- NH2/NH-terminated β-Si3N4(0001) with 6.0 NH2 nm⁻² and 6.0 NH nm⁻², surface N atom (bonded to 2 H and Si, and to Ti of the adsorbate; donating an H bond to N; level with the adsorbate-free surface's top heavy atom) beside intact adsorbed Ti(OMe)4, 0.67 nm⁻² coverage: r²SCAN+rVV10 bond distance R(N–H) 1.02 Å, bond distance R(N–Si) 1.77 Å, N–Ti(ads) bond length 2.27 Å, length of the hydrogen bond donated to nitrogen, measured between H and the acceptor 2.10 Å
- bare monoclinic HfO2(-111), N atom (bonded to H and 2 C, and to Hf of the surface) of intact adsorbed HNMe2, coverage 0.76 per nm²: r²SCAN+rVV10 bond distance R(N–H) 1.02 Å, bond distance R(N–C) 1.47 Å, bond length between adsorbate N and surface Hf 2.37 Å, height above the topmost non-hydrogen atom of the adsorbate-free surface 1.2 Å
- α-cristobalite SiO2(101) with 4.9 Q³ silanols/nm², N atom (in H3N2Ni; bonded to 2 H, N and Ni) of the adsorbed product of the step O-Ni(acac)* + N2H4 → O-Ni(NHNH2)* + Hacac (earlier: Ni(acac)2 binds at O-H and loses acac as Hacac), 0.61 nm⁻² coverage: r²SCAN+rVV10 (remark: the product may have lower forms) bond distance R(N–H) 1.02 Å, N-N bond distance 1.41 Å, bond distance R(N–Ni) 1.86 Å, height above the topmost non-hydrogen atom of the adsorbate-free surface 2.0 Å